At the SevenNet-l3i5 (machine-learned potential) level, LaScAl$_{2}$O$_{6}$ [R32, no. 155] shows a formation energy from the elements of -3.19 eV per atom. According to DFT-r2SCAN, Ti6MoCo5 [Immm] has a formation energy from the elements of -0.37 eV per atom. At the DFT-r2SCAN level, Ca3AlO4F [I4/mcm] shows a formation energy from the elements of -3.44 eV per atom. At the mBEEF level, Bi$_{8}$TeSe$_{3}$S$_{2}$ [Pm, no. 6] (remark: doubtful: it includes the strain energy of another functional's geometry) shows a formation energy from the elements of -0.18 eV per atom. According to LAK, In4GeP2Te [I-42m] (remark: doubtful: it includes the strain energy of another functional's geometry) has a formation energy from the elements of -0.34 eV per atom. According to DFT-r2SCAN, ZnCdTe$_{2}$ [R3m, no. 160] has a formation energy from the elements of -0.54 eV per atom. According to DFT-HSE06, CaFeOSe [P2$_{1}$, no. 4] has a formation energy from the elements of -1.95 eV per atom. At the DFT-PBEsol level, Hf2MoIn [P4/mmm] shows a formation energy from the elements of -0.25 eV per atom. At the DFT-r2SCAN level, Ta$_{2}$Ir$_{5}$RuC$_{4}$ [I4/mmm, no. 139] shows a formation energy from the elements of 0.75 eV per atom. According to DFT-PBEsol, Sc2GeSe4 [Fd-3m] has a formation energy from the elements of -1.23 eV per atom. At the PET-MAD-S 1.6 (machine-learned potential) level, Nb2Zr2CN3 [R-3m] shows a formation energy from the elements of -1.38 eV per atom. At the PET-MAD-S 1.6 (machine-learned potential) level, Zr$_{3}$TaC$_{4}$ [Pm-3m, no. 221] shows a formation energy from the elements of -0.97 eV per atom.